| Crystal | System | Theory | Remark | Energy change from the stoichiometric interface (relative to O2 and N2 at 0 K, uncorrected) [eV per O replaced] |
|---|---|---|---|---|
| a shorted capacitor of polar (Pca21) Hf0.5Zr0.5O2 (111) between Ir(111) electrodes | 6 cation planes thick, ordered alloy, fcc Ir strained to fit the film, abrupt single-domain model, polarization counted from cubic fluorite, with 1/2 O removed and 1/2 N added for each outermost cation at its top interface, polarized away from the top interface | PBEsol on r2SCAN+rVV10 geometries | not checked against measurements; includes any change in the interface's reconstruction | 2.38 |